Computed values

AgIn2SbTe2 (I-4m2)
functional: derived from HSE06, and from the study of doping limits (r2SCAN, against HSE06's band edges)
separation of the n-type and p-type Fermi-level pinning energies: 0.69 eV

tetragonal CuAl2AsSe2 (I-4m2)
functional: derived from HSE06, and from the study of doping limits (r2SCAN, against HSE06's band edges)
separation of the n-type and p-type Fermi-level pinning energies: 0.94 eV

monoclinic MgCd2Te3 (Cc)
functional: derived from HSE06, and from the study of doping limits (r2SCAN+rVV10, against HSE06's band edges)
separation of the n-type and p-type Fermi-level pinning energies: 2.08 eV

tetragonal LaZnPO (P4/nmm)
functional: derived from HSE06, and from the study of doping limits (r2SCAN+rVV10, against HSE06's band edges)
separation of the n-type and p-type Fermi-level pinning energies: 1.36 eV

monoclinic HgGa4As4S (Cm)
functional: derived from HSE06, and from the study of doping limits (r2SCAN, against HSE06's band edges)
separation of the n-type and p-type Fermi-level pinning energies: 0.71 eV

triclinic InGa7O12 (P-1)
functional: derived from HSE06, and from the study of doping limits (r2SCAN, against HSE06's band edges)
separation of the n-type and p-type Fermi-level pinning energies: 4.05 eV

rhombohedral Cu2Cd3P10 (R3m)
functional: derived from HSE06, and from the study of doping limits (r2SCAN+rVV10, against HSE06's band edges)
separation of the n-type and p-type Fermi-level pinning energies: 0.33 eV

Zn2SnGeAs4 (I-4)
functional: derived from HSE06, and from the study of doping limits (r2SCAN, against HSE06's band edges)
separation of the n-type and p-type Fermi-level pinning energies: 1.24 eV

CuPN2 (I-42d)
functional: derived from HSE06, and from the study of doping limits (r2SCAN, against HSE06's band edges)
separation of the n-type and p-type Fermi-level pinning energies: 2.33 eV

orthorhombic Cd2ZnO3 (Cmc2_1)
functional: derived from HSE06, and from the study of doping limits (r2SCAN, against HSE06's band edges)
separation of the n-type and p-type Fermi-level pinning energies: 3.28 eV

cubic BaSr7Ti8O24 (Pm-3m)
functional: derived from HSE06, and from the study of doping limits (r2SCAN, against HSE06's band edges)
separation of the n-type and p-type Fermi-level pinning energies: 3.42 eV

tetragonal Al2CS (I-42d)
functional: derived from HSE06, and from the study of doping limits (r2SCAN, against HSE06's band edges)
separation of the n-type and p-type Fermi-level pinning energies: 2.14 eV

trigonal ZnHfN2 (P3m1)
functional: derived from HSE06, and from the study of doping limits (r2SCAN, against HSE06's band edges)
separation of the n-type and p-type Fermi-level pinning energies: 1.06 eV

orthorhombic HfGeTe3 (Pnma)
functional: derived from HSE06, and from the study of doping limits (r2SCAN+rVV10, against HSE06's band edges)
separation of the n-type and p-type Fermi-level pinning energies: 0.97 eV

tetragonal AgCd2AlSe4 (I-42m)
functional: derived from HSE06, and from the study of doping limits (r2SCAN, against HSE06's band edges)
separation of the n-type and p-type Fermi-level pinning energies: 1.06 eV

stannite Cu2CdSiTe4 (I-42m)
functional: derived from HSE06, and from the study of doping limits (r2SCAN+rVV10, against HSE06's band edges)
separation of the n-type and p-type Fermi-level pinning energies: 0.62 eV